Simulation summary

Calculations on vacancy-mediated hafnium diffusion in IrSi (Pnma, #62) (substitutional on the Ir site, paired with an Ir vacancy, b < a < c setting) with r²SCAN yield a q_Bader(Hf) at the transition state of 1.82 e, a magnetic moment of Hf at the transition state of 0 μ_B, a saddle-point relaxation volume of 12.5 Å3, a closest Hf-Si contact in the saddle-point configuration of 2.65 angstrom and a closest Hf-Ir contact in the saddle-point configuration of 2.72 angstrom.